Computed values

| crystal | case | method | remark | normal kinetic energy of the departing fragment at 198.92 fs [eV] |
|---|---|---|---|---|
| fluorinated wurtzite ZnO(0001), with 5.6 bridging F per nm² | recoil ejection of ZnF from the surface, ZnF (bridging ligands included) given a 6.233 eV kick normal to and out of the surface, 3 Zn-O, 1 Zn-F and 2 F-Zn bonds to the surface, Zn lying 1.10 Å below the top atom, 1.08 nm² lateral cell, 0 K, one MD run, desorbing fragment = kicked atoms with retained ligands, minus any that broke loose | r2SCAN molecular dynamics | may be off, as the trajectory didn't conserve energy well | 0.34 |